DFT results

r2SCAN on a learned potential's paths predicts that Cd migration by the interstitial mechanism in CdGa4As4Se [R3m] (charge: 2, path: the easiest) has a migration barrier of 0.36 eV.

r2SCAN gives diffusion of interstitial Mo in CSi (4H, q=+1, unpaired electrons: 1) (remark: this method missed its lab check) a migration barrier (within the (0 0 1) plane) of 3.32 eV.

CCSD(T) embedded in RPA+ predicts that diffusion of interstitial S in GaP (q=0) has a migration barrier (in all three dimensions) of 0.99 eV.

HSE06 on a learned potential's paths predicts that Cu diffusion via vacancies in α-CuGaO2 (ion charge: 1, path: the easiest) has a migration barrier of 0.90 eV.

HSE06 predicts that diffusion of interstitial Cu in Al2O3 (θ-phase, q=+1) (remark: this method missed its lab check) has a migration barrier (along [0 1 0]) of 0.03 eV.

r2SCAN predicts that diffusion of interstitial Zr in TeZn (q=+2, unpaired electrons: 2) (remark: The search reached its limit of time before it had tried every likely hop, so a lower path is likelier than usual; If the spin changes on the way, to 0 unpaired electrons, the barrier in r2SCAN could be as low as 1.25 eV) has a migration barrier (in all three dimensions) of 1.79 eV.

r2SCAN predicts that diffusion of interstitial Br in N4Si3 (β-phase, q=-1) (remark: this method missed its lab check) has a migration barrier (along [0 0 1]) of 0.03 eV.

r2SCAN predicts that diffusion of interstitial Cl in InP (q=+1) (remark: not checked against measurements) has a migration barrier (in all three dimensions) of 1.12 eV.

r2SCAN predicts that diffusion of interstitial N in F3Y [#62] (orthorhombic, q=-3) (remark: r2SCAN's barrier changed by +0.31 eV from the smaller supercell to the larger, so it may not be converged in the cell's size) has a migration barrier (along [0 0 1]) of 1.58 eV, a upper bound on the migration barrier (within the (1 0 0) plane) of 1.77 eV and a upper bound on the migration barrier (in all three dimensions) of 2.09 eV.

HSE06 predicts that K diffusion via vacancies in ClK (q=-1) has a migration barrier (one hop, over the shortest distance, 4.45 Å) of 0.65 eV.

HSE06 predicts that diffusion of interstitial S in AlLaO3 [#167] (rhombohedral, q=+2) has a migration barrier (along [1 2 -1]) of 1.82 eV.

r2SCAN predicts that v_As-mediated P_As diffusion in AsB [#216] (zinc-blende, q=-1, unpaired electrons: 2) (remark: In r2SCAN the search met a form with two or more host atoms on other elements' sites, 4.1 eV under the path's top) has a migration barrier (in all three dimensions) of 6.34 eV and a top of the highest hop in which the guest moves of 6.34 eV.